Calculated properties

compound	space group	system	theory	DOS near EF (about ±0.2 eV) [states/eV per atom]
YRh2Zn4 intermetallic	P42/mnm	(001)-oriented surface, 10.3 Å thick film	DFT-r2SCAN	0.426